| Formula | Symmetry | System | Method | Remark | Result |
|---|---|---|---|---|---|
| kotulskite (PdTe) | - | point defect Na_Pd, 1 out of 16 | r²SCAN | - | D(E) averaged from about 0.4 eV below to about 0.4 eV above E_F 0.501 states/eV per atom |
| PtTe | R-3m | point defect Mg_Pt, dopant: Mg, 12.5% | r2SCAN+rVV10 | - | D(E) averaged from about 0.4 eV below to about 0.4 eV above E_F 0.478 states/eV per atom |
| Sr2MgIr4Sb3 | P-4m2 | - | r²SCAN | - | D(E) averaged from about 0.4 eV below to about 0.4 eV above E_F 0.483 states/eV per atom |
| modified-fluorite RuO2 | - | point defect Pt_Ru, 1 out of 8 | AM05 | - | D(E) averaged from about 0.4 eV below to about 0.4 eV above E_F 0.510 states/eV per atom |
| SnGa5Ti4 | P4/m | point defect Hg_Ga (next to 5 Ga, 1 Sn and 6 Ti), 1 out of 15 | HSE06 | - | D(E) averaged from about 0.4 eV below to about 0.4 eV above E_F 0.374 states/eV per atom |
| Co2FeSi | Fm-3m | Bi substituting for Fe, 12.5% Bi | r²SCAN | - | D(E) averaged from about 0.4 eV below to about 0.4 eV above E_F 0.403 states/eV per atom; spin polarisation near the Fermi level -27.95 %; total magnetic moment per cell 44.98 Bohr magnetons; largest local magnetic moment (spin contribution) 3.128 Bohr magnetons |
| Ni8P | I4/mmm | point defect Pt_Ni (next to 11 Ni and 1 P), 1 out of 24 | LDA | - | D(E) averaged from about 0.4 eV below to about 0.4 eV above E_F 1.429 states/eV per atom; spin polarisation near the Fermi level -21.25 %; total magnetic moment per cell 5.638 Bohr magnetons; largest local magnetic moment (spin contribution) 0.321 Bohr magnetons |
| V3MnO8 | C2 | neutral V vacancy (site 2 of 2), 24-atom cell | BEEF-vdW | not the ground state | D(E) averaged from about 0.4 eV below to about 0.4 eV above E_F 0.441 states/eV per atom; spin polarisation near the Fermi level 40.24 %; total magnetic moment per cell 6.7 Bohr magnetons; largest local magnetic moment (spin contribution) 2.369 Bohr magnetons |
| W5Nb3 | Im-3m | neutral point defect V_W (next to 6 Nb and 2 W), 32-atom host supercell | PBEsol | - | D(E) averaged from about 0.4 eV below to about 0.4 eV above E_F 0.637 states/eV per atom |
| VAg3F8 | C222 | - | HSE06 | - | D(E) averaged from about 0.4 eV below to about 0.4 eV above E_F 0.095 states/eV per atom |
| CuMg3CaSe5 | Imm2 | - | PBEsol | - | D(E) averaged from about 0.4 eV below to about 0.4 eV above E_F 0.365 states/eV per atom |
| CuCa2O3 | Immm | point defect Bi_Ca, 1 out of 10 | r2SCAN+SOC | - | D(E) averaged from about 0.4 eV below to about 0.4 eV above E_F 0.181 states/eV per atom |
| ZrPd2 | I4/mmm | neutral Zr-on-Pd antisite, 27-atom cell | r²SCAN | - | D(E) averaged from about 0.4 eV below to about 0.4 eV above E_F 0.512 states/eV per atom |
| Al3Co2Ru | P4/mmm | neutral point defect V_Ru, 24-atom host supercell | r²SCAN | - | D(E) averaged from about 0.4 eV below to about 0.4 eV above E_F 0.380 states/eV per atom |
| In3RhIr2Mg3 | P-62m | neutral point defect In_Ir, 27-atom host supercell | BLYP | - | D(E) averaged from about 0.4 eV below to about 0.4 eV above E_F 0.459 states/eV per atom |
| Y6AsSb5 | C2/m | neutral point defect V_Sb (site 1 of 3), 36-atom host supercell | HSE06 | - | D(E) averaged from about 0.4 eV below to about 0.4 eV above E_F 0.174 states/eV per atom |